DFT results

crystal  space group  system  method  result  expt.
HfMoN2  P-6m2, hexagonal  neutral N vacancy defect, 36-atom simulation cell  revPBE  electronic DOS in a window of about ±0.4 eV centered on the Fermi energy 0.458 states/eV per atom  -
Ge2PBr  Pmn21, orthorhombic  2D sheet, 1 ML  HSE06@PBE  calculated electronic band gap 1.73 eV  -
CaMg2Sb2  P-3m1  (0001) surface, 7.5 Å film  PET-MAD-S 1.6 (machine-learned potential)  surface energy per unit area 0.59 J m-2  -
GeSi2N4  Cc  Ga substituting for Ge, 1 in 4  DFT-PBEsol  ΔE_sub 0.80 eV  -
Ir2PtPdSi4  Pm, monoclinic  In atom occupying a Si lattice site (site 4 of 4), 12.5% In substitution  DFT-PBEsol  electronic DOS in a window of about ±0.4 eV centered on the Fermi energy 0.185 states/eV per atom  -
MnFeCo2(010) slab  Imm2, orthorhombic  6.0 Å slab  MACE-MPA-0 (machine-learned potential)  surface energy per unit area 2.19 J m-2  -
TiVO4  Pmn21  -  PBE+U  maximum spin magnetic moment on a single atom 0.943 μB  -
InGa2Al3P6  Cm, monoclinic  -  MACE-MPA-0+D3(BJ) (machine-learned potential)  volume 21.1 Å^3/atom  -
Ti2Pt2GeSi  R3m  (11-20) surface, 8.3 Å film  DFT-PBEsol  avg. NN distance r_NN 2.470 Å; slab thickness d between the centres of the outermost atoms 6.406 Å; shortest nearest-neighbor distance 2.397 Å  -
PbSi5Ge6  P3m1, trigonal  Ga atom occupying a Si lattice site (site 3 of 5), 20% Ga substitution  DFT-PBEsol  electronic DOS in a window of about ±0.4 eV centered on the Fermi energy 0.167 states/eV per atom  -
Rb2CdI3Cl  Immm  -  B3LYP  calculated electronic band gap 3.24 eV  -
HfPtS2Se2  Pm, monoclinic  2D sheet, 1 ML  r²SCAN+D3(BJ)  cleavage energy 0.38 J m-2  -
ZrSSe  P-3m1, trigonal  2D sheet, number of layers: 4  DFT (LDA)  cleavage energy 0.20 J m-2  -
CrAsSe4  P2/m  sheet, 2 layers  rev-vdW-DF2  avg. NN distance r_NN 2.483 Å; thickness t measured between outermost atomic centres 8.732 Å; average interlayer spacing 5.742 Å  -
cadmium(II) chloride(001) slab  Pnnm, orthorhombic  7.8 Å slab  DFT-PBEsol  E_vac − E_CBM 4.78 eV  -
ordered Sn0.5Si0.5O2(100) slab  Pmn21, orthorhombic  4.4 Å slab  PET-MAD-S 1.6 (machine-learned potential)  surface energy per unit area 1.77 J m-2  -
anatase hafnia(110) slab  -  5.6 Å slab  DFT-PBEsol  IP 6.74 eV  -
ordered AlP0.75As0.25(11-20) slab  R3m, rhombohedral  5.9 Å slab  PBE+D3(BJ)  calculated electronic band gap 0.38 eV  -
RuAl2(100) slab  I4/mmm, tetragonal  15.6 Å slab  hybrid DFT (HSE06)  electron work function 4.22 eV  -
Cd2SSe  P3m1  As substituting for Se, 1 in 9  PET-OMat-S (machine-learned potential)  ΔE_sub 1.73 eV  -
BeGeAs2  R3m, rhombohedral  -  DFT (LDA)  electronic DOS in a window of about ±0.2 eV centered on the Fermi energy 0.060 states/eV per atom  -
aluminum nitride  -  -  HSE06@PBE  calculated minimum direct band gap 5.539 eV  band gap = 6.02 eV (wurtzite, 298 K)
Mo3TlTe3(0001) slab  P63/m, hexagonal  11.5 Å slab  DFT-PBE  electron work function 4.52 eV  -
Mn2TiSnO6  R3, rhombohedral  -  DFT-PBE  unit-cell edge length a 5.285 Å; lattice parameter c 14.47 Å  -